Simulation summary

| Crystal | Symmetry | Method | Remark | Result |
|---|---|---|---|---|
| YSbV2O8 | P2, monoclinic | PBEsol | - | G_Hill 19.91 GPa; modulus of elasticity (Hill average) 52.86 GPa; isotropic Poisson ratio (VRH) 0.327; longitudinal acoustic velocity (polycrystalline average) 4.299 km/s; S-wave velocity of the polycrystalline material 2.179 km/s |
| Mg4S2SeTe | Cm | r²SCAN | - | G_Hill 17.30 GPa; modulus of elasticity (Hill average) 46.50 GPa; isotropic Poisson ratio (VRH) 0.344; longitudinal acoustic velocity (polycrystalline average) 4.978 km/s; S-wave velocity of the polycrystalline material 2.431 km/s |
| ordered In0.5Ga0.5As0.25Sb0.75 | P-4m2, tetragonal | PBEsol | - | G_Hill 26.14 GPa; modulus of elasticity (Hill average) 66.75 GPa; elastic tensor component C11 88.68 GPa; elastic tensor component C12 22.55 GPa; elastic tensor component C13 37.70 GPa; elastic tensor component C33 74.85 GPa |
| D03 Mg3Y | - | PBEsol | - | G_Hill 27.80 GPa; modulus of elasticity (Hill average) 68.54 GPa; elastic tensor component C11 60.88 GPa; elastic tensor component C12 33.62 GPa; elastic tensor component C44 44.64 GPa; isotropic Poisson ratio (VRH) 0.233 |
| ordered Zr0.5Ti0.5Ta5 | C2/m, monoclinic | SevenNet-l3i5 (machine-learned potential) | - | G_Hill 17.32 GPa; modulus of elasticity (Hill average) 50.28 GPa; highest phonon frequency at q = 0 for the cell used in the calculation 199.6 cm⁻¹; mixing energy relative to TiTa5 and ZrTa5 in the Cmmm structure 1.913 meV/atom; isotropic Poisson ratio (VRH) 0.452; longitudinal acoustic velocity (polycrystalline average) 3.671 km/s |
| BaCaZnBi2 | Cmc2_1, orthorhombic | PET-OMat-S (machine-learned potential) | - | G_Hill 18.66 GPa; modulus of elasticity (Hill average) 46.55 GPa; isotropic Poisson ratio (VRH) 0.247; longitudinal acoustic velocity (polycrystalline average) 2.937 km/s; S-wave velocity of the polycrystalline material 1.702 km/s; θD from the mean sound velocity 173.5 K |
| Mg4VSbAs6 | Cm, monoclinic | PBEsol | - | G_Hill 9.45 GPa; modulus of elasticity (Hill average) 26.63 GPa; isotropic Poisson ratio (VRH) 0.409; longitudinal acoustic velocity (polycrystalline average) 4.007 km/s; S-wave velocity of the polycrystalline material 1.572 km/s; θD from the mean sound velocity 179.0 K |
| Be2ZnSe2Te | I-4m2, tetragonal | PET-OMat-S (machine-learned potential) | - | G_Hill 37.50 GPa; modulus of elasticity (Hill average) 93.04 GPa; elastic tensor component C11 115.9 GPa; elastic tensor component C12 19.59 GPa; elastic tensor component C13 42.51 GPa; elastic tensor component C33 96.96 GPa |
| Sc2In3YN6 | C2/m | PBEsol | - | G_Hill 100.3 GPa; modulus of elasticity (Hill average) 254.7 GPa; isotropic Poisson ratio (VRH) 0.270; longitudinal acoustic velocity (polycrystalline average) 6.848 km/s; S-wave velocity of the polycrystalline material 3.843 km/s |
| In5Ga2P3Sb4 | R3m | PET-MAD-S 1.6 (machine-learned potential) | - | G_Hill 23.55 GPa; modulus of elasticity (Hill average) 61.05 GPa; elastic tensor component C11 78.93 GPa; elastic tensor component C12 32.53 GPa; elastic tensor component C13 31.54 GPa; elastic tensor component C33 102.9 GPa |
| ordered HgS0.25Te0.75 | Amm2, orthorhombic | PBEsol | - | G_Hill 13.15 GPa; modulus of elasticity (Hill average) 35.92 GPa; isotropic Poisson ratio (VRH) 0.365; longitudinal acoustic velocity (polycrystalline average) 2.807 km/s; S-wave velocity of the polycrystalline material 1.293 km/s; θD from the mean sound velocity 136.4 K |
| Fe2CoGe | P4/mmm, tetragonal | r²SCAN | doubtful | G_Hill 68.94 GPa; modulus of elasticity (Hill average) 177.7 GPa; elastic tensor component C11 175.6 GPa; elastic tensor component C12 117.1 GPa; elastic tensor component C13 112.1 GPa; elastic tensor component C33 241.8 GPa |
| GaAl2As2Sb | Cm, monoclinic | PET-OMat-S (machine-learned potential) | - | G_Hill 35.27 GPa; modulus of elasticity (Hill average) 87.89 GPa; isotropic Poisson ratio (VRH) 0.246; HV (empirical estimate) 5.326 GPa; longitudinal acoustic velocity (polycrystalline average) 4.958 km/s; S-wave velocity of the polycrystalline material 2.878 km/s |
| BiSb3Se2Te4 | Pm | PET-OMAD-S+D3(BJ) (machine-learned potential) | - | G_Hill 20.71 GPa; modulus of elasticity (Hill average) 54.16 GPa; highest phonon frequency at q = 0 for the cell used in the calculation 172.1 cm⁻¹; mixing energy relative to Sb2SeTe2 and Bi2SeTe2 in the R-3m structure 0.133 meV/atom; isotropic Poisson ratio (VRH) 0.307 |
| BeCu2SnTe4 | I-4, tetragonal | PET-OMat-S (machine-learned potential) | - | G_Hill 23.06 GPa; modulus of elasticity (Hill average) 59.79 GPa; elastic tensor component C11 68.32 GPa; elastic tensor component C12 38.46 GPa; elastic tensor component C13 39.44 GPa; elastic tensor component C33 68.84 GPa |
| Zn2HgSe2Te | Cm, monoclinic | PBEsol | doubtful: it relaxed to a cell whose proportions differ from the given one's by over 8% | G_Hill 19.34 GPa; modulus of elasticity (Hill average) 51.69 GPa; elastic tensor component C11 79.03 GPa; elastic tensor component C12 36.67 GPa; elastic tensor component C13 36.30 GPa; elastic tensor component C33 100.4 GPa |
| 3R-silver indium oxide | - | PBEsol | - | G_Hill 31.48 GPa; modulus of elasticity (Hill average) 87.06 GPa; elastic tensor component C11 170.9 GPa; elastic tensor component C12 73.22 GPa; elastic tensor component C13 90.64 GPa; elastic tensor component C33 317.3 GPa |
| ordered HgSe0.25Te0.75 | P3m1, trigonal | MACE-MPA-0 (machine-learned potential) | - | G_Hill 13.04 GPa; modulus of elasticity (Hill average) 34.88 GPa; elastic tensor component C11 56.59 GPa; elastic tensor component C12 31.69 GPa; elastic tensor component C13 21.99 GPa; elastic tensor component C33 57.29 GPa |
| Na2MgZrSe4 | P2/m, monoclinic | MACE-MPA-0 (machine-learned potential) | - | G_Hill 24.84 GPa; modulus of elasticity (Hill average) 62.08 GPa; isotropic Poisson ratio (VRH) 0.249; longitudinal acoustic velocity (polycrystalline average) 4.214 km/s; S-wave velocity of the polycrystalline material 2.434 km/s; θD from the mean sound velocity 280.3 K |
| SrGaAlSe4 | P4/nbm, tetragonal | Hartree-Fock | - | G_Hill 16.79 GPa; modulus of elasticity (Hill average) 41.89 GPa; elastic tensor component C11 37.85 GPa; elastic tensor component C12 20.50 GPa; elastic tensor component C13 11.87 GPa |
| Ag4Au2In | Cm | PET-OMAD-S (machine-learned potential) | - | G_Hill 30.51 GPa; modulus of elasticity (Hill average) 84.15 GPa; highest phonon frequency at q = 0 for the cell used in the calculation 151.3 cm⁻¹; mixing energy relative to Ag6In and Au6In in the C2/m structure -35.88 meV/atom; isotropic Poisson ratio (VRH) 0.379; longitudinal acoustic velocity (polycrystalline average) 3.484 km/s |
| Cd6TiO8 | Fm-3m, cubic | PBEsol | - | G_Hill 43.84 GPa; modulus of elasticity (Hill average) 118.4 GPa; elastic tensor component C11 190.3 GPa; elastic tensor component C12 103.4 GPa; elastic tensor component C44 44.08 GPa |
| Sr4PBiO | I4mm, tetragonal | MACE-MPA-0+D3(BJ) (machine-learned potential) | - | G_Hill 25.37 GPa; modulus of elasticity (Hill average) 63.74 GPa; elastic tensor component C11 78.20 GPa; elastic tensor component C12 34.39 GPa; elastic tensor component C13 21.30 GPa; elastic tensor component C33 82.55 GPa |
| chalcopyrite ZnGeSb2 | I-42d | LDA | - | G_Hill 30.98 GPa; modulus of elasticity (Hill average) 78.34 GPa; elastic tensor component C11 84.63 GPa; elastic tensor component C12 41.39 GPa; elastic tensor component C13 40.72 GPa; elastic tensor component C33 83.72 GPa |
| Ba2Cu2HfSeS4 | C2/m, monoclinic | MACE-MPA-0 (machine-learned potential) | - | G_Hill 25.32 GPa; modulus of elasticity (Hill average) 65.27 GPa; highest phonon frequency at q = 0 for the cell used in the calculation 302.5 cm⁻¹; mixing energy relative to Ba2Cu2HfS5 and Ba2Cu2HfSe5 in the C2/m structure 5.889 meV/atom; isotropic Poisson ratio (VRH) 0.289; longitudinal acoustic velocity (polycrystalline average) 3.936 km/s |
| CaPd2GeSi | I4mm, tetragonal | MACE-MPA-0 (machine-learned potential) | - | G_Hill 32.20 GPa; modulus of elasticity (Hill average) 86.12 GPa; elastic tensor component C11 134.8 GPa; elastic tensor component C12 43.52 GPa; elastic tensor component C13 78.25 GPa; elastic tensor component C33 133.1 GPa |
| In2BiSbSe4Te2 | Cm, monoclinic | rVV10 | - | G_Hill 12.89 GPa; modulus of elasticity (Hill average) 34.38 GPa; highest phonon frequency at q = 0 for the cell used in the calculation 170.5 cm⁻¹; mixing energy relative to InSbSe2Te and InBiSe2Te in the P3m1 structure -0.069 meV/atom; isotropic Poisson ratio (VRH) 0.334 |
| B2PN | R3m | PBEsol | - | G_Hill 184.7 GPa; modulus of elasticity (Hill average) 433.9 GPa; elastic tensor component C11 438.6 GPa; elastic tensor component C12 98.57 GPa; elastic tensor component C13 82.43 GPa; elastic tensor component C33 613.6 GPa |
| CoPtBr6 | R-3, rhombohedral | PET-OMat-S (machine-learned potential) | - | G_Hill 13.29 GPa; modulus of elasticity (Hill average) 34.40 GPa; elastic tensor component C11 37.69 GPa; elastic tensor component C12 13.11 GPa; elastic tensor component C13 25.66 GPa; elastic tensor component C33 68.34 GPa |
| Sr3CdIn2 | P4/mmm, tetragonal | PET-OMat-S (machine-learned potential) | - | G_Hill 14.22 GPa; modulus of elasticity (Hill average) 36.30 GPa; elastic tensor component C11 35.68 GPa; elastic tensor component C12 21.51 GPa; elastic tensor component C13 23.44 GPa; elastic tensor component C33 35.33 GPa |
| CsHgF | P4/nmm, tetragonal | PET-MAD-S 1.6 (machine-learned potential) | - | G_Hill 6.37 GPa; modulus of elasticity (Hill average) 17.19 GPa; elastic tensor component C11 29.97 GPa; elastic tensor component C12 22.55 GPa; elastic tensor component C13 11.41 GPa; elastic tensor component C33 24.56 GPa |
| Ga3AlBAs5 | R3m, rhombohedral | GFN1-xTB (tight binding) | - | G_Hill 30.92 GPa; modulus of elasticity (Hill average) 80.98 GPa; elastic tensor component C11 113.4 GPa; elastic tensor component C12 54.92 GPa; elastic tensor component C13 40.55 GPa; elastic tensor component C33 140.0 GPa |